First-principles data

GGA-PBEsol run on Ba2Ni3 (P-3m1) (remark: without LO-TO splitting) finished: maximum zone-center phonon frequency (no LO-TO splitting) = 248 1/cm
HSE run on AlPTeSe3 (P1) finished: conduction-band effective mass = 0.59 m_0